Within RPBE + harmonic transition-state theory on rescaled r2SCAN geometries and vibrations, hydrogen diffusing interstitially in cubic trimolybdenum silicide (space group Pm-3n) (excl. tunneling effects) (remark: not checked against measurements) is found to have a common logarithm of the diffusion constant in m² s⁻¹ at 100 °C of -9.9, a common logarithm of the diffusion constant in m² s⁻¹ at 400 °C of -8.4, a common logarithm of the diffusion constant in m² s⁻¹ at 800 °C of -7.8, an effective activation energy of diffusivity, −k_B d(ln D)/d(1/T), at 400 °C of 0.24 eV and a common logarithm of the diffusion frequency factor D₀ in m²/s at 400 °C of -6.7.

Within transition-state theory on r2SCAN+rVV10, the reaction Ru(dmbd)(CO)3 → Ru(CO)3* + dmbd* (Ru(dmbd)(CO)3 = tricarbonyl(2,3-dimethylbutadiene)ruthenium) at a full inhibitor layer of 3-hexyne (bound by hexyne → C6H9* + ½ H2; 2.7 per nm²), less one molecule per cell, on bare (111) face of copper (1.48 nm² supercell, gas pressure 10 Pa) (remark: not checked against measurements; a by-product's leaving isn't counted; an unconfirmed saddle; the inhibitors move aside, over an unknown barrier; the product can fall back, so it assumes a further step that takes 1 s; with estimated vibrations) is found to have a lg(r_net / s⁻¹) per site, competing pathways excluded, T = 150 °C of -8.1, a lg(r_net / s⁻¹) per site, competing pathways excluded, T = 250 °C of -7.3 and a lg(r_net / s⁻¹) per site, competing pathways excluded, T = 350 °C of -7.6.